Computed values

According to r²SCAN, monoclinic Ag6ZrF14 in C2/m, No. 12 has a density of 5.02 g/cm³, an energy above competing phases of 47 meV/atom and a cohesive energy of 3.59 eV/atom.